Computed values

DFT-r2SCAN run on H at the Σ5 (310)[001] symmetric tilt grain boundary in fcc Rh, interstitial, 4.38 solute atoms per nm² finished: nearest-neighbor H-Rh distance (shortest) = 1.85 Å, Bader charge on the hydrogen solute = -0.13 e, GB expansion along the plane normal, referenced to the clean GB = 0.09 Å